LDA predicts that BiSb3Se2Te4 [R3m] (under biaxial strain of -4.5% in the (0001) plane) has a strain energy per atom of 34.16 meV per atom and an average in-plane stress (σxx + σyy)/2 (tensile > 0) of -4.240 GPa.
PBEsol predicts that Ge2SSe3 [C2] (+2.4% biaxial strain in the (001) plane, other dimensions held) has a strain energy per atom of 4.335 meV per atom and an average in-plane stress (σxx + σyy)/2 (tensile > 0) of 1.138 GPa.
PW91 gives ordered TiPtGe0.5Si0.5 [R3m] (under biaxial strain of +1.6% in the (0001) plane) (remark: doubtful: it includes the strain energy of another functional's geometry) a strain energy per atom of 8.037 meV per atom.
PBE+D3(BJ) gives WSTe [P-6m2] (+1% uniaxial strain along [1-100]) a strain energy per atom of 0.877 meV per atom and a uniaxial normal stress (compression negative) of 1.531 GPa.
PET-OMAD-S (machine-learned potential) predicts that ordered Sn0.4Ge0.6Se [C2/m] (under biaxial strain of +1% in the (001) plane) has a strain energy per atom of 1.459 meV per atom and an average in-plane stress (σxx + σyy)/2 (tensile > 0) of 0.998 GPa.
PET-OMat-S (machine-learned potential) predicts that ordered Sn0.75Si0.25O2 [P2] (uniaxial strain ∥ [100]: +3%, transverse dimensions constant) has a strain energy per atom of 8.252 meV per atom and a uniaxial normal stress (compression negative) of 7.803 GPa.
PET-MAD-S 1.6 (machine-learned potential) gives NbTi3O8 [C2/m] (+2.4% biaxial strain in the (100) plane) a strain energy per atom of 10.36 meV per atom and an average in-plane stress (σxx + σyy)/2 (tensile > 0) of 6.641 GPa.
PET-OMat-S (machine-learned potential) gives YAlO3 [R-3c] (strained +2.25% in shear between [0001] and [1-100]) a strain energy per atom of 1.776 meV per atom and a shear stress of 2.455 GPa.
MACE-MPA-0 (machine-learned potential) predicts that a sheet of TaInPCl (biaxially strained in plane by +1.5%) has a strain energy per atom of 4.111 meV per atom and an average in-plane stress σ2D (+ tensile, − compressive) of 1.744 N/m.
MACE-MPA-0 (machine-learned potential) gives CsMnI3 [P63/mmc] (strained +3.6% in shear between [1-100] and [0001]) a strain energy per atom of 0.298 meV per atom and a shear stress of 0.072 GPa.
rev-vdW-DF2 gives GeBi3SbTe7 [P3m1] (+2.4% biaxial strain in the (0001) plane) a strain energy per atom of 7.457 meV per atom and an average in-plane stress (σxx + σyy)/2 (tensile > 0) of 1.478 GPa.
r²SCAN predicts that ordered InSbSe1.5Te1.5 [Imm2] (-2% [001] uniaxial strain) has a strain energy per atom of 1.349 meV per atom and a uniaxial normal stress (compression negative) of -0.736 GPa.